At the r²SCAN+rVV10 level, the etch step (*Sb)2(*SbH)GaBr → the surface without it + GaBr(g) (GaBr leaving; once the site has reacted with 1 HBr) on bare GaSb(110) (1.58 nm² cell) (remark: it's only for a move to another site; the saddle may be that of another motion) shows a ΔZPE of the barrier of -0.04 eV.
At the r²SCAN+rVV10 level, the band of the torsion of OH bonded to B (mixed with the skeletal bend at B bonded to three O; the lower in wavenumber of 2 such; 2 modes per cell) at the reacting site before the step B-O-H* + Hf(NMe2)4 → B-O-Hf(NMe2)3* + HNMe2 (earlier: BCl3 binds at O-H and loses Cl as HCl, then H2O replaces the grafted group's Cl with OH, releasing HCl (twice)) on α-cristobalite SiO2(101) with 4.9 single silanols per nm² (1.6 nm² cell) (remark: less sure, as it couples to atoms that were held) shows a weight of the assigned motion in the band of 52 %.
According to r²SCAN molecular dynamics, the recoil ejection of Si from the surface of F-Si(111) with one Si-F bond on each topmost Si atom (kick along the outward normal to the Si atom, which has 4 Si-Si bonds to the surface and lies 2.36 Å below the highest atom, 1.15 nm² cell at 0 K, one trajectory after a recoil of 13.01 eV) has an upward displacement of the Si atom at 54.51 fs of 3.56 Å, an upward displacement of the Si atom at 66.34 fs of 4.00 Å, an upward displacement of the Si atom at 84.5 fs of 4.52 Å and an upward displacement of the Si atom at 110.65 fs of 5.00 Å.
According to RPBE//r²SCAN+rVV10, the ligand transfer F* + Hacac → acac* + HF, which hands acac to a top Hf atom (originally bonded to 6 F) on HfF₄ (1̄11) (1.78 nm² cell) (remark: not checked against measurements) has a pre-reaction adsorption energy, negative for a bound state of -0.13 eV, a ΔE_rxn (separated reactants → separated products) of -0.02 eV, a reaction energy before product desorption, relative to the separated reactants of 0.01 eV and an energy to desorb the gaseous product of -0.03 eV.
At the rev-vdW-DF2 level, an ordered monolayer of the carboxylic acid C12H24O2 (R-COOH → RCOO* + ½ H2, R = undecyl) on bare Pt(111) surface (3.75 molecules per nm², 1 per cell) (remark: this kind of calculation missed its lab check; such changes were mostly too negative) shows a work function shift relative to the uncoated surface of -1.89 eV.
At the LAK on r²SCAN geometries level, Mn-doped In₂O₃ (Ia-3, 9.5×10²⁰ cm⁻³, 3.12% of In sites substituted) (periodic array of neutral dopants, site beside 6 O, at the undoped r2SCAN lattice, site symmetry 2, no spin-orbit coupling) (remark: not checked against measurements; another form is close in energy, and other methods may prefer it) shows a computed mean energy of the lowest majority-spin Mn d level in the gap above the valence band edge of 0.12 eV, a computed bottom of the lowest majority-spin Mn d level in the gap (above the valence band edge) of 0.08 eV, a computed top of the lowest in-gap Mn d level in the majority-spin channel, above the VBM of 0.17 eV, an occupation of the lowest majority-spin Mn d level in the band gap of 100 % and a share on Mn of the lowest majority-spin Mn d level in the gap of 29 %.
At the r2SCAN level, the polar Pca2₁ phase of Hf₀.₅Zr₀.₅O₂ with 6.25 cat.% Ba and compensating vacancies on 3.12% of O sites ((001) film at 0% biaxial strain, one quasi-random Hf15Zr15Ba2O62 cell, single domain, axis 1 the long one and 3 along the polarization as counted from fluorite) (remark: not checked against measurements) shows a piezoelectric charge constant d33,f of a clamped film, perpendicular to the film plane of -4.28 pm/V.
According to r2SCAN, Cl at the [11̄0] Σ11 (113) symmetric tilt grain boundary in bcc W (one solute atom per 1.00 nm²) (remark: only its sign was checked against measurements) has a ΔW_sep per solute atom (Rice-Wang), as-cleaved solute site, negative for embrittlement of -4.65 eV and a ΔW_sep (solute at its as-cleaved surface site) of -0.75 J/m2.
At the transition-state theory with Eckart tunneling on PW6B95-D3(BJ)//ωB97X-D3(BJ) level, the gas-phase ligand exchange NiCp(NO) + AlCl3 → NiCl(NO) + AlCpCl2 (remark: not checked against measurements; in ωB97M-V at 300 °C it's limited by the products' separation, so only an upper bound; spin-contaminated; one step's saddle wasn't found in DFT; overstated, as the saddle lies below the reactants) shows a decadic logarithm of the reaction rate constant in cm³ per molecule per second at 100 °C in the high-pressure limit of -20.1, a decadic logarithm of the reaction rate constant in cm³ per molecule per second at 200 °C in the high-pressure limit of -17.6, a decadic logarithm of the reaction rate constant in cm³ per molecule per second at 300 °C in the high-pressure limit of -15.9 and a decadic logarithm of the reaction rate constant in cm³ per molecule per second at 400 °C in the high-pressure limit of -14.7.
At the r2SCAN level, cleavage on the (101) plane of RuO2 (space group P42/mnm) (rutile-type structure, cut between atomic planes 0.99 Å apart, with O outermost on both sides) shows a bonds cut per unit area of the cleavage plane of 16.4 per nm² and a longitudinal stiffness coefficient C_nnnn along the plane normal n of 499 GPa.
According to r2SCAN, W incorporated on the In sublattice paired with interstitial O (W_In–Oᵢ) in bixbyite In₂O₃ (charge +3, C1 symmetry, local vibrational mode: the only one found about its light atoms, mainly a stretch of O-O) (remark: its lab check passed, but had no case like this) has an ω_harm of 920 cm⁻¹, a harmonic vibrational frequency with ¹⁸O substituted for ¹⁶O at the defect O atom of 896 cm⁻¹ and a harmonic vibrational frequency with one ¹⁶O atom 1.46 Å from the defect's O replaced by ¹⁸O of 895 cm⁻¹.
According to r²SCAN ΔSCF, a Ga atom (neighbours O at 1.85, 1.86 and 1.87 Å; H at 1.55 Å; nearest metal Ga at 3.04 Å; 1.55 Å from the defect) at an O vacancy holding one H (charge +1; as H on metal; the missing O was bonded to 3 Ga; nearest metals Ga at 1.9 Å, Ga at 2.1 Å, Ga at 2.4 Å, Ga at 3.4 Å and Ga at 3.6 Å) in indium gallium oxide (amorphous, 1 In per 5 Ga) (remark: not checked against measurements; a learned potential made the glass; includes a lasting rearrangement of the glass; without the cell's charged background, about 0.2 eV higher per unit of positive charge) has an E_B(Ga 2p) − ⟨E_B(Ga 2p, defect-free film)⟩ of -0.33 eV.
At the harmonic transition-state theory on rev-vdW-DF2 level, the reaction SiCl4* → SiCl3* + Cl* on Ni-terminated δ-Ni2Si(100) (axes b < a < c) precovered with 15.3 Si per nm² (1.05 nm² cell) (remark: this method missed its lab check on clean surfaces' barriers) shows a log10 of the forward rate constant in s⁻¹ at 200 °C of 5.0, a log10 of the forward rate constant in s⁻¹ at 300 °C of 6.3, a log10 of the forward rate constant in s⁻¹ at 400 °C of 7.2, a 300 °C reverse rate constant per site at unit coverages, log10(k/s⁻¹) of -1.4 and a log10 of the reactive sticking probability at 300 °C of -5.7.
At the LAK with a full core hole on r²SCAN geometries level, an O atom (neighbours Zn at 1.93 Å (which has 4 O), Zn at 1.95 Å (4 O), Zn at 2.00 Å (4 O), Zn at 2.13 Å (4 O)) in amorphous Ga-Zn oxide (Ga:Zn = 1:2) (defect-free, quenched sample 1, 1 eV broadening, energy scale calibrated to ZnO's measured peak) (remark: not checked against measurements; a learned potential made the glass) shows a peak absorption cross section at the oxygen K edge (1st peak out of 3) of 1.03 Mb, a peak absorption cross section at the oxygen K edge (2nd peak out of 3) of 0.88 Mb and an O K-edge XANES peak cross-section (peak 3 of 3) of 0.46 Mb.
According to HSE06 + one-dimensional multiphonon theory, In on Hf's site next to interstitial H in monoclinic HfO2 (space group P21/c) (net spin 0 μB at charge 0 and 1 μB at charge -1) (remark: one charge is never the lowest (negative U); from an extrapolated curve; such values missed their lab check badly, and real capture can be far faster) has a direct nonradiative multiphonon electron capture cross section at room temperature, initial charge state 0 of 1e-16 cm², a direct nonradiative multiphonon electron capture cross section at T = 150 K, initial charge state 0 of 5e-18 cm², a direct nonradiative multiphonon electron capture cross section at T = 450 K, initial charge state 0 of 4.1e-16 cm², an electron trapping coefficient at room temperature via direct multiphonon emission, trap charge state 0 prior to capture of 9.4e-10 cm³/s and an apparent activation energy for thermally activated electron capture, from σ_n(T) near 300 K, capture at charge 0 of 0.10 eV.
At the RPBE level, Ge at the (10-12)[1-210] symmetric tilt grain boundary in hcp Ru (one solute atom per 0.69 nm²) (remark: only its sign in r2SCAN was checked against measurements) shows a Δ(2γ_int) per solute atom in the Rice-Wang model, solute at its most stable site on either fracture surface (negative = embrittling) of -1.39 eV.
At the r²SCAN+rVV10//rev-vdW-DF2 level, the reaction I2* → 2 I* on Al-terminated D023-ZrAl3(110) (remark: the same calculation in rev-vdW-DF2 missed its lab check; no saddle was found on the path) shows an energy of the highest point on the proposed path relative to the adsorbed reactant of 0.01 eV and a maximum energy along the proposed reaction path, relative to the gas-phase reactant of -1.58 eV.
At the HSE06+D3(BJ) + transition-state theory with a kT/h prefactor level, a near-interface O dangling bond back-bonded to two Al for amorphous Al₂O₃ on monolayer MoS₂ (1.7 Å into the amorphous Al2O3 from interface 1, total charge 0, reaction: O-H + H′2 → O-H′ + HH′) (remark: one path at one site in one model; an end point may not be fully relaxed; the path dips below its start; not checked against measurements) shows a log10 of the forward rate constant (s⁻¹) from the ZPE-corrected barrier at 125 °C of 1.5 and a log10 of the forward rate constant (s⁻¹) from the ZPE-corrected barrier at 400 °C of 6.4.
At the B3LYP-D4/C-PCM level, the first transition state of silicon wet etching by F⁻, modelled as aqueous cleavage of the Si-Si bond of the cluster SiH₂(SiH₃)-SiH₃ (6 further explicit waters, etchant at 1 mol/L, associative path; at this point: Si-F forms) shows a length of the Si–Si bond to the leaving group of 2.414 Å, a magnitude of the imaginary frequency ν‡ of 96 cm⁻¹, an incipient Si–F bond length of 2.144 Å and an entering group–reaction centre–leaving group angle of 178 °.
According to TASK, N interstitial near the amorphous SiO₂/amorphous InGaZnO₄ interface (1.8 Å into the amorphous InGaZnO4 from interface 2, bonded to 1 Ga + 2 O at charge +3, bonded to 1 In + 1 O + 1 Si + 1 Zn at charge -1) (remark: one site in one model; not converged with the cell's size; the same calculation in HSE06 missed its lab check) has an effective correlation energy U_eff at charge state +2 of -0.46 eV and an effective correlation energy U_eff at charge state +1 of 1.26 eV.
At the HISS level, a Ga vacancy near the interface of Al2O3 on In0.5Ga0.5As(110) (1.0 Å into the In0.5Ga0.5As from interface 1, the upper (110) face of In0.5Ga0.5As against Al2O3, at a site bonded to 3 As + 1 O, Fermi level at the VBM of In0.5Ga0.5As, against α-Ga) (remark: one site in one model; includes a wider rearrangement of the stack; the carrier is trapped on other atoms nearby; a hybrid's energy for a metal is a doubtful reference; not checked against measurements) shows a defect formation energy in charge state -2 of 3.92 eV.
At the ωB97X-D3(BJ) level, the transition state of the gas-phase ligand exchange GeH4 + SiCl4 → GeH3Cl + SiHCl3 (singlet path) shows a magnitude of ν_imag of 264 cm⁻¹, a d(Ge–Si) of the additional bond between the reactants of 3.08 Å, a MBO of the extra Ge–Si bond between the two reactants of 0.13 and a net charge of the first reactant fragment from Hirshfeld population analysis of 0.14 e.
At the HSE06 level, Mn on Ga's site in zinc-blende GaAs (space group F-43m) (charge 0, spin 2, about C3v symmetry, nucleus: As with 3 Ga at 2.43 to 2.44 Å and 1 Mn at 2.50 Å, 2.5 Å from the atom with the most spin, mean of 3 alike) shows an arsenic-75 quadrupolar coupling constant C_Q of -89.8 MHz, an electric field gradient asymmetry parameter of 0.19, a N↑ − N↓ in the atom's Voronoi cell of -0.028 electrons, a p contribution to the site's PAW-sphere spin magnetisation of -0.039 electrons and a d-orbital spin population in the atom's PAW sphere of 0.004 electrons.
At the r²SCAN on r²SCAN+rVV10 geometries level, the reaction Ti-O + H2 → Ti-H + H-O of one molecule with one Ti-O bond in amorphous SrTiO₃ network (at one 1.74 Å bond picked as typical, with the attacked Ti bonded to 5 O, and the leaving O to 1 Ti and 3 Sr at angles of 111°, 127° and 142° to the bond) (remark: barely checked against measurements; a learned potential made the glass; other bonds change too; probably about 0.2 eV too low, to judge by coupled cluster on molecules; the search is unsure in glasses with a metal; reducing the cations instead may be far more favourable; the attacked bond doesn't fully break) shows a reaction barrier measured from the free molecule and the empty glass of 1.72 eV.
At the CCSD(T)//ωB97X-D3(BJ) level, the gas-phase dissociation Nb(NH2)5 → Nb(NH2)4 + NH2 (remark: not checked against measurements) shows a bond dissociation energy (BDE) at 0 K of 2.86 eV.
According to r²SCAN+rVV10, a surface Si atom (bonded to 3 N, and to As of the adsorbate; 0.3 Å below the adsorbate-free surface's top heavy atom) beside intact adsorbed AsH3 on bare (0001) β-Si₃N₄ (coverage 0.67 per nm²) (remark: the surface is metastable, as it has a lower form; at best metastable, as a reacted form is lower) has a shortest Si-N bond distance of 1.62 Å, a largest bonded Si–N distance of 1.80 Å and a Si(surface)-As(adsorbate) bond distance of 2.43 Å.
According to HSE06 on r²SCAN geometries, an H atom (of a hydroxyl; nearest O at 0.975 and 2.38 Å; its O has Zn at 2.00 Å (which has 4 O), Zn at 2.01 Å (4 O), Zn at 2.04 Å (4 O)) at interstitial H (charge -1; as a hydroxyl; nearest metals Zn at 2.2 Å, Zn at 2.4 Å, Zn at 2.4 Å, Zn at 2.4 Å and Zn at 2.8 Å) in amorphous Ga-Zn oxide (Ga:Zn = 1:5) (remark: such values missed their lab check, which had only other elements; a learned potential made the glass; it may ionize in a larger cell; metals trap two of the electrons, and in HSE06 such forms are almost never as stable as charge +1; includes a lasting rearrangement of the glass) has a nuclear quadrupole coupling constant C_Q of ²H of 0.273 MHz and a quadrupolar asymmetry parameter η_Q of 0.04.
According to DD-PBE0 on HSE06 geometries, Mo incorporated on the Al sublattice (Mo_Al) in AlN (charge +2, spin 1/2, about Cs symmetry, nucleus: Al with 4 N at 1.86 to 1.94 Å, 3.21 Å from the atom with the most spin, mean of 2 alike) has an e²qQ/h of ²⁷Al of 6.97 MHz and a N↑ − N↓ in the atom's Voronoi cell of 0.008 electrons.
At the rev-vdW-DF2 level, the reaction SiH2F2* → SiH2F* + F* on Si-terminated ZrSi2(021) (axes c < a < b) (remark: DFT didn't follow the whole path) shows a transition-state Si–F bond length for the bond being broken of 2.01 Å, an imaginary frequency of the transition state (magnitude, rigid slab) of 123 cm⁻¹, a transition-state net Bader charge of the adsorbate of -0.71 e and a ZPE difference between transition state and initial state of -0.06 eV.
At the r2SCAN level, solute Sb atoms in NW (space group Pm3̄m) (rich limits set by the pure elements or spontaneous vacancies, ignoring other compounds) (remark: not checked against measurements) shows an activation energy for interstitial diffusion at equilibrium under W-rich conditions, referenced to the most stable site of 5.22 eV and an activation energy for interstitial diffusion at equilibrium under N-rich conditions, referenced to the most stable site of 6.18 eV.
According to r2SCAN, an O atom (bonded to 3 Ga; 2.55 Å from the defect) at interstitial H (charge -1; as H on metal; nearest metals Ga at 1.5 Å, Ga at 2.4 Å, Ga at 2.8 Å, Ga at 3.1 Å and Ga at 3.3 Å) in amorphous In-Ga-Zn oxide (In:Ga:Zn = 2:3:1) (remark: not checked against measurements; a learned potential made the glass; usually not the lowest form at this charge; includes a lasting rearrangement of the glass; without the cell's charged background, about 0.2 eV higher per unit of positive charge; with the core hole its sign may differ) has a ΔE_B(O 1s, initial state) with respect to the pristine-film O average of -0.23 eV and an O 1s binding energy shift without final-state effects, relative to the same atom in the absence of the defect of -0.10 eV.
At the r²SCAN with HSE06 band edges level, Re incorporated on the Al sublattice (Re_Al) in Al₇InN₈ (space group Cm) (an ordered alloy, on the 4b site with 4 N neighbours at a mean 1.90 Å, with chemical potentials relative to the elements of -0.07 eV for Re and -3.06 eV for Al) (remark: not checked against measurements) shows an E_form at the VBM (q = +2) of -1.61 eV, an E_form at the VBM (q = +1) of 0.72 eV, an E_form at the VBM (q = 0) of 3.93 eV, an E_form at the VBM (q = -1) of 7.92 eV, an E_form at the VBM (q = -2) of 12.60 eV and a formation energy with the Fermi level at midgap of 2.92 eV.